Calculated properties

m-HfO₂ | WC (remark: doubtful: it includes the strain energy of another functional's geometry) | energy relative to the fluorite phase: -70.55 meV atom⁻¹
rutile-type ZrO2 (space group P42/mnm) | DFT-LDA | energy relative to the fluorite phase: 66.94 meV atom⁻¹